{"formula": "Sc6HfZr", "sg": "P-1", "case": "2 + 2 superlattice", "xc": "PET-OMAD-S (machine-learned potential)", "polycrystalline shear modulus in the Voigt-Reuss-Hill approximation [GPa]": 28.74, "Hill-averaged Young's modulus [GPa]": 73.75, "ν_H": 0.283, "polycrystalline longitudinal elastic wave velocity v_l [km/s]": 4.421, "transverse acoustic velocity v_T in polycrystalline form [km/s]": 2.432, "Debye temperature from elastic constants [K]": 283.6}
{"formula": "SeTe₃Zn₄", "sg": "R3m", "xc": "Stillinger-Weber (force field)", "polycrystalline shear modulus in the Voigt-Reuss-Hill approximation [GPa]": 25.80, "Hill-averaged Young's modulus [GPa]": 68.27, "single-crystal elastic constant C11 [GPa]": 103.1, "single-crystal elastic constant C12 [GPa]": 49.37, "single-crystal elastic constant C13 [GPa]": 43.04, "single-crystal elastic constant C33 [GPa]": 101.3}
{"formula": "MoPdPt", "sg": "Cmmm", "case": "m/n superlattice, m = 1, n = 1", "xc": "EAM (force field)", "polycrystalline shear modulus in the Voigt-Reuss-Hill approximation [GPa]": 35.13, "Hill-averaged Young's modulus [GPa]": 98.84, "ν_H": 0.407, "polycrystalline longitudinal elastic wave velocity v_l [km/s]": 3.954, "transverse acoustic velocity v_T in polycrystalline form [km/s]": 1.568, "Debye temperature from elastic constants [K]": 212.6}
{"formula": "Ag₃InMg₂", "sg": "P3̄m1", "xc": "MACE-MPA-0 (machine-learned potential)", "polycrystalline shear modulus in the Voigt-Reuss-Hill approximation [GPa]": 17.84, "Hill-averaged Young's modulus [GPa]": 48.71, "single-crystal elastic constant C11 [GPa]": 101.5, "single-crystal elastic constant C12 [GPa]": 45.14, "single-crystal elastic constant C13 [GPa]": 35.14, "single-crystal elastic constant C33 [GPa]": 109.2}
{"formula": "BiBr₂SbSr₄", "sg": "P2₁/m", "case": "m/n superlattice, m = 2, n = 2", "xc": "PET-OMat-S (machine-learned potential)", "polycrystalline shear modulus in the Voigt-Reuss-Hill approximation [GPa]": 10.85, "Hill-averaged Young's modulus [GPa]": 27.67, "ν_H": 0.275, "polycrystalline longitudinal elastic wave velocity v_l [km/s]": 2.774, "transverse acoustic velocity v_T in polycrystalline form [km/s]": 1.545, "Debye temperature from elastic constants [K]": 151.8}
{"formula": "Ti2AgAu", "sg": "P2/m", "case": "2 + 2 superlattice", "xc": "EAM (force field)", "polycrystalline shear modulus in the Voigt-Reuss-Hill approximation [GPa]": 29.71, "Hill-averaged Young's modulus [GPa]": 82.35, "ν_H": 0.386, "polycrystalline longitudinal elastic wave velocity v_l [km/s]": 4.139, "transverse acoustic velocity v_T in polycrystalline form [km/s]": 1.784, "Debye temperature from elastic constants [K]": 229.8}
{"formula": "CoGe₂Ir₂PdSi₂", "sg": "P1", "case": "m/n superlattice, m = 2, n = 2", "xc": "SevenNet-l3i5 (machine-learned potential)", "polycrystalline shear modulus in the Voigt-Reuss-Hill approximation [GPa]": 45.77, "Hill-averaged Young's modulus [GPa]": 125.8, "ν_H": 0.374, "polycrystalline longitudinal elastic wave velocity v_l [km/s]": 4.645, "transverse acoustic velocity v_T in polycrystalline form [km/s]": 2.082, "Debye temperature from elastic constants [K]": 285.0}
{"formula": "wurtzite MgO", "xc": "optB86b-vdW", "polycrystalline shear modulus in the Voigt-Reuss-Hill approximation [GPa]": 44.34, "Hill-averaged Young's modulus [GPa]": 117.9, "single-crystal elastic constant C11 [GPa]": 195.2, "single-crystal elastic constant C12 [GPa]": 101.3, "single-crystal elastic constant C13 [GPa]": 95.73, "single-crystal elastic constant C33 [GPa]": 114.3, "experiment": "MgO (Fm-3m): shear modulus 128 GPa (recommended reference value G0, fully dense), Young's modulus 305 GPa (polycrystal, fully dense)"}
{"formula": "Co4NiPt", "sg": "P21/m", "case": "4 + 4 superlattice", "xc": "SevenNet-0 (machine-learned potential)", "polycrystalline shear modulus in the Voigt-Reuss-Hill approximation [GPa]": 60.26, "Hill-averaged Young's modulus [GPa]": 164.7, "ν_H": 0.366, "polycrystalline longitudinal elastic wave velocity v_l [km/s]": 4.979, "transverse acoustic velocity v_T in polycrystalline form [km/s]": 2.286, "Debye temperature from elastic constants [K]": 337.4}
{"formula": "SrIrRhB2", "sg": "P2/c", "case": "2 + 2 superlattice", "xc": "SevenNet-l3i5 (machine-learned potential)", "polycrystalline shear modulus in the Voigt-Reuss-Hill approximation [GPa]": 34.76, "Hill-averaged Young's modulus [GPa]": 96.57, "ν_H": 0.389, "polycrystalline longitudinal elastic wave velocity v_l [km/s]": 4.714, "transverse acoustic velocity v_T in polycrystalline form [km/s]": 2.007, "Debye temperature from elastic constants [K]": 270.5}
{"formula": "Ag₂AlCo₄Sn", "sg": "P4/mmm", "case": "m/n superlattice, m = 1, n = 1", "xc": "DFT (LDA)", "remark": "doubtful", "polycrystalline shear modulus in the Voigt-Reuss-Hill approximation [GPa]": 46.56, "Hill-averaged Young's modulus [GPa]": 128.8, "single-crystal elastic constant C11 [GPa]": 318.0, "single-crystal elastic constant C12 [GPa]": 70.22, "single-crystal elastic constant C13 [GPa]": 183.6, "single-crystal elastic constant C33 [GPa]": 179.8}
{"formula": "Fe₃NiPd₂Pt₂", "sg": "I4mm", "case": "m/n superlattice, m = 1, n = 1", "xc": "EAM (force field)", "polycrystalline shear modulus in the Voigt-Reuss-Hill approximation [GPa]": 55.23, "Hill-averaged Young's modulus [GPa]": 150.6, "maximum phonon frequency at Γ (simulation cell) [cm-1]": 243.9, "ν_H": 0.364, "polycrystalline longitudinal elastic wave velocity v_l [km/s]": 4.412, "transverse acoustic velocity v_T in polycrystalline form [km/s]": 2.042}